With r2SCAN (VASP), we obtain for thallium on an indium site at a coherent twin boundary (CTB) on (111) in InP (No. 216) (rotation twin, q = 0) a Bader charge of Tl (on the site nearest the fault plane) of 0.5 e, a shortest Tl-P distance (on the site nearest the fault plane) of 2.609 Å, a displacement of Tl off its site (on the site nearest the fault plane) of 0.00 Å, a Bader charge of Tl (far from the fault) of 0.5 e, a shortest Tl-P distance (far from the fault) of 2.606 Å and a displacement of Tl off its site (far from the fault) of 0.00 Å.
Calculations on an interstitial Tl atom in organosilicate glass (SiCOH) with 25% CH2 bridges (charge state +3, ground-state site in each structural model, averaged over models) with DFT (r2SCAN) (remark: the glass is a bond-switching model) yield a Bader charge of Tl of 0.90 e and a net spin moment of 0 μB.